Simulation summary

Compound & Symmetry & System & Functional & Remark & Result \\
\hline
CHCHC adsorbed on O-precovered Rh(211) with 5.6 O atoms per nm² & - & simulation cell of 1.07 nm² in the surface plane & RPBE//rev-vdW-DF2 & the same calculation in rev-vdW-DF2 missed its lab check on clean surfaces; the search may have missed a lower arrangement of the layer & formation energy relative to CH4(g) and H2(g) 4.36 eV; adsorption energy difference from the bare surface (positive if weaker) 0.84 eV \\
gas-phase abstraction Rh(Me-amd)(CO)2 + OH → Rh(CH3NC(CH2)NCH3)(CO)2 + H2O & - & Me-amd: N,N'-dimethylacetamidinate & transition-state theory with Eckart tunneling on r2SCAN-D4//ωB97X-D3(BJ) & not checked against measurements; overstated, as the saddle lies below the reactants & log10 of the high-pressure-limit rate constant (cm³ molecule⁻¹ s⁻¹) at 100 °C -9.3; log10 of the high-pressure-limit rate constant (cm³ molecule⁻¹ s⁻¹) at 200 °C -9.8; log10 of the high-pressure-limit rate constant (cm³ molecule⁻¹ s⁻¹) at 300 °C -10.5; log10 of the high-pressure-limit rate constant (cm³ molecule⁻¹ s⁻¹) at 400 °C -11.0 \\
dried a-SiO2 slab with a free OH coverage of 1.4 nm⁻² and strained Si exposed at the surface & - & surface Si atom (bonded to 3 O, and to Br of the adsorbate; 1.5 Å below the adsorbate-free surface's top heavy atom) beside reacted HfBr4 (split into Br3Hf (on O and Si) and Br (on Si)), areal coverage of 0.69 per square nanometer & r2SCAN ΔSCF on r2SCAN+rVV10 geometries & its lab check passed, but had no case like this; one small patch, and a learned potential made the glass; the surface is metastable, as it has a lower form; other products may be lower & Si 2p3/2 XPS binding energy referred to the vacuum level of the surface before adsorption and calibrated to a single measured peak 109.47 eV; EB(Si 2p3/2) − EB(substrate Si 2p3/2) 0.65 eV; initial-state component of the Si 2p3/2 binding energy shift with respect to the substrate line 1.05 eV; relaxation contribution to the Si 2p3/2 chemical shift with respect to the substrate peak -0.40 eV \\
hydroxylated monoclinic-phase ZrO2 (-111), bridging OH site density 4.5 per nm² & - & reaction O-H* + Zr(NMe2)4 → O-Zr(NMe2)3* + HNMe2 (first ligand exchange), 1.33 nm² slab cell & HSE06-D3(BJ)//r2SCAN+rVV10 & not checked against measurements & adsorption energy of the reactant before it reacts (negative values mean binding) -3.25 eV; ΔE_rxn from the separated reactants to the separated products -3.03 eV; E_rxn at the most stable site found (separated products vs. separated reactants) -3.55 eV; product-complex energy relative to the separated reactants (products adsorbed, not yet desorbed) -3.67 eV; energy of desorption of the gaseous product 0.64 eV \\
TaN & P-6m2 & dissolved Ag, rich limits set by the pure elements or spontaneous vacancies, ignoring other compounds & PBEsol on r2SCAN geometries & not checked against measurements; a lower, disordered structure isn't counted; this route is in doubt & activation energy for interstitial diffusion at equilibrium under Ta-rich conditions, referenced to the most stable site 10.88 eV; activation energy for interstitial diffusion at equilibrium under N-rich conditions, referenced to the most stable site 13.55 eV \\
O vacancy near the interface of nitrided SiO2 on Si(001) & - & 0.2 Å into the amorphous SiO2 from interface 1, total charge 0, reaction: Si-Si + H2 → Si-H + H-Si & HSE06 + transition-state theory with a kT/h prefactor & one path at one site in one model; an end point may not be fully relaxed; more than one step, with one saddle converged; not checked against measurements & common logarithm of the zero-point-corrected back-reaction rate in s⁻¹ at 125 °C -8.4; common logarithm of the zero-point-corrected back-reaction rate in s⁻¹ at 400 °C 0.5 \\
Ti3AlN & Pm-3m & r2SCAN structure & LAK & the lattice has imaginary phonons at 295 K in one or more functionals & Sharvin conductance per unit area through the (001) plane 0.381 ×10¹⁵ S/m²; Sharvin conductance per unit area through the (110) plane 0.369 ×10¹⁵ S/m²; Sharvin conductance per unit area through the (111) plane 0.374 ×10¹⁵ S/m² \\
second transition state in the aqueous cleavage of the Hf-O bond of Hf(OH)3-OZr(OH)3 (a cluster model of doped or mixed HfO2) by H3PO4 & - & 3 further explicit waters, etchant at 1 mol/L, a path on which the metal first binds the new group; at this point: H transfer & ωB97M-V/SMD//B3LYP-D4 & - & Hf-O Wiberg bond order (bond to the leaving group) 0.49; IAO charge on the central Hf atom 1.72 e; IAO-derived partial atomic charge on the O being displaced -0.85 e \\
*Al(C2H5)2 + *ScI3 → *Al(C2H5)2I + *ScI2 on the mixed Al/Sc-terminated Al3Sc(111) surface & - & - & rev-vdW-DF2 & this method puts whole depositions too far uphill; an adsorbate has partly split & ΔEr (each adsorbed species calculated separately) 0.69 eV \\
gas-phase reaction Ti(vinyl)Cl3 → TiCl3 + vinyl & - & - & ωB97M-V//PBE0-D3(BJ) & not checked against measurements & ΔH_diss(298 K) of the bond 232.7 kJ/mol; reaction free energy at 298 K and 1 bar 183 kJ/mol; reaction free energy at 500 K and 1 bar 149 kJ/mol; reaction free energy at 700 K and 1 bar 116 kJ/mol \\
Br atom loss from gaseous GaBr3(CO) to form GaBr2(CO) & - & - & PBE0-D3(BJ)//ωB97X-D3(BJ) & not checked against measurements & bond dissociation energy at 0 K 3.58 eV \\
gaseous Nb(O)H⁺ & - & cation of: hydridooxoniobium & ωB97M-V//ωB97X-D3(BJ) & - & ground-state 2S + 1 value 2 \\
monoclinic HfO2 & #14 & (H_i + O_i) complex, charge +1, at a 3-fold site of O, C1 symmetry, local vibrational mode: the 4th highest of 4, a bend or wag of H across its bond to O & r²SCAN & may lie within the host's longitudinal optical band & harm. freq. 834 1/cm; harmonic frequency ω with an O atom 0.97 Å away from the defect's H labeled as ¹⁸O instead of ¹⁶O 832 1/cm \\
bond scission of adsorbed CHCO that gives CHC* and O* on ruthenium (0001) & - & - & r2SCAN+rVV10//rev-vdW-DF2 & not checked against measurements & ΔEr (each adsorbed species calculated separately) -0.98 eV \\
amorphous oxide with a metal composition of In:Ga:Zn = 2:1:3 & - & O atom (bonded to 1 In and 3 Zn at 1.96 to 2.18 Å), defect-free, melt-quenched sample 2 & HSE06 on r2SCAN geometries & such values missed their lab check; a learned potential made the glass & ¹⁷O quadrupolar coupling constant C_Q -3.21 MHz \\
neutral F atom interacting with a neutral Pt atom in vacuum & - & energies in the center-of-mass system, collision at zero impact parameter, lowest state found & scalar-relativistic PBE0 & not checked against measurements; lacks spin-orbit coupling, which matters here & distance of closest approach at 1 eV 1.464 angstrom; distance of closest approach at 3 eV 1.412 angstrom; distance of closest approach at 10 eV 1.298 angstrom; distance of closest approach at 30 eV 1.139 angstrom; distance of closest approach at 100 eV 0.920 angstrom; distance of closest approach at 300 eV 0.710 angstrom \\
InF3 (01-12) & - & reaction InH* + F* + SiH4(g) → InH2* + SiH3F(g) at a top In atom (originally bonded to 6 F), lateral cell area of 1.17 nm² & RPBE//r2SCAN+rVV10 & not checked against measurements; a state may be metastable & ligand-uptake reaction energy -0.45 eV \\
surface reaction TiBr2* + H* → TiBr* + HBr* on the Si-terminated (111) surface of C54 TiSi2 & - & - & RPBE//rev-vdW-DF2 & - & activation barrier from reactants adsorbed at infinite separation 1.10 eV \\
clean W(100) & - & one impact of a neutral 15 eV He atom, incidence along the surface normal, impact parameter 0.70 Å with respect to first-layer W and 1.64 Å with respect to W at 1.5 Å depth, surface temperature 0 K, depth counted downward from the top host atom & r2SCAN molecular dynamics & one trajectory, not a mean & ΔPE at 92.4 fs 0.36 eV \\
gas-phase dissociative ionization e⁻ + GaCp → Ga + Cp⁺ + 2 e⁻ & - & - & CCSD(T)//ωB97X-D3(BJ) & not checked against measurements & thermochemical threshold at 0 K 12.06 eV \\
β-Si3N4 (0001) with surface densities of 6.0 nm⁻² for NH2 and 6.0 nm⁻² for NH & - & C atom (in C8H8O2Ru; bonded to H, 2 C and Ru; C-C 1.43 to 1.51 Å, C-Ru 2.23 Å; one of 2 alike) of the adsorbed product of the step Ru(chd)(CO)3 → Ru(chd)(CO)2* + CO (chd = 1,3-cyclohexadiene), areal coverage of 0.67 per square nanometer & PBEsol ΔSCF on r2SCAN+rVV10 geometries & not checked against measurements; the product may have lower forms & core-level C 1s binding-energy shift (relative to C bonded to H, 2 C and Ru in gaseous Ru(chd)(CO)3, 1.43, 1.51 and 2.22 Å from its heavy neighbours) -2.17 eV \\
amorphous In-Ga-Zn oxide (In:Ga:Zn = 10:1:1) & - & In atom (bonded to 5 O; 3.57 Å from the defect) at interstitial H (charge -1; as a hydroxyl; nearest metals In at 2.6 Å, Zn at 2.6 Å, In at 2.7 Å, In at 2.8 Å and Zn at 2.9 Å) & r²SCAN & not checked against measurements; a learned potential made the glass; it may ionize in a larger cell; metals trap two of the electrons, and in HSE06 such forms are almost never as stable as charge +1; without the cell's charged background, about 0.2 eV higher per unit of positive charge; with the core hole its sign may differ & In 1s XPS binding energy shift (initial-state approximation) referenced to the mean of all In sites in the defect-free film 0.03 eV; defect-induced initial-state shift in the In 1s binding energy of the same atom 0.04 eV \\
amorphous oxide of In and Zn in the atomic ratio 1:2 & - & O atom (bonded to 1 In and 3 Zn; 3.55 Å from the defect) at an O vacancy (charge 0; the missing O was bonded to 1 In and 3 Zn; nearest metals In at 1.9 Å, Zn at 2.0 Å, Zn at 2.5 Å, Zn at 2.6 Å and Zn at 3.3 Å) & r²SCAN & not checked against measurements; a learned potential made the glass; the structure isn't a minimum in HSE06; includes a lasting rearrangement of the glass; with the core hole its sign may differ & O 1s XPS binding energy shift (initial-state approximation) referenced to the mean of all O sites in the defect-free film 0.13 eV; defect-induced initial-state shift in the O 1s binding energy of the same atom -0.35 eV \\
c-Si & - & Hf_i defect, in the lowest-energy configuration along its migration path & HSE & the same calculation in r2SCAN missed its lab check & principal value of the isotropic elastic dipole tensor, P, for q = +1 and EF = E_VBM (positive = expansive) 8.5 eV \\